α-gallium (010) surface, 11.7 Å thick film by r2SCAN (remark: doubtful: it includes the strain energy of another functional's geometry) → surface energy σ 1.10 J/m^2 [observed: Ga (Cmce): mean surface energy = 0.77 J/m² (293 K)]
MgZnSe2, (11-20) film, about 10 Å thick, with Te for the outermost Se by PBEsol → electron affinity (EA) 3.53 eV
HfS3 (hafnium trisulfide), isolated sheet by HSE03 → electron affinity (EA) 4.66 eV
trigonal Sc2Ge2S5 (P-3m1) by GLLB-SC → hole eff. mass (directional harmonic avg.) 0.456 m_e
ZnCl2 (I-42d), Au substituting for Zn, 1 in 10 by PBE0@PBE → calculated HOMO-LUMO gap 2.241 eV, total spin moment per cell 1 μB, maximum spin magnetic moment on a single atom 0.417 μB
SnSb (tin antimonide), (100) thin film, t ≈ 15 Å, outermost Sn atoms replaced with Pb by PBEsol → mean nearest-neighbour distance 3.021 Å, vertical distance between the top and bottom atoms 11.98 Å, first-neighbor distance from a substitutional site to the film's host atoms 3.087 Å
B20 cobalt monosilicide (001) surface (P2_13), 6.6 Å thick film by PBE → WF 4.56 eV [observed: CoSi (P213): work function = 4.87 eV (polycrystal)]
cubic Hf2RuNi (Fm-3m) by SevenNet-l3i5 (machine-learned potential) → enthalpy of formation -0.60 eV atom⁻¹
orthorhombic InCl (indium(I) chloride) (Cmcm) by r2SCAN → enthalpy of formation -0.96 eV atom⁻¹ [observed: InCl (P213): formation enthalpy = -44.5 kcal/mol (298 K)]
orthorhombic Ta2O5 (tantalum pentoxide) (Pbam), point defect N_O (site 1 of 3), site fraction 1/20 by PBEsol → total spin moment per cell 1.005 μB, maximum spin magnetic moment on a single atom 0.500 μB
TaVC (P3m1), neutral V-on-Ta antisite, 27-atom cell by WC → density of states within about 0.4 eV of the Fermi energy 0.530 states/eV per atom
rhombohedral RbLuO2 (R-3m) by r2SCAN → cell length a 3.411 Å, unit cell dimension c 19.48 Å [observed: a = 3.4, c = 19.1 Å (α-NaFeO2 type)]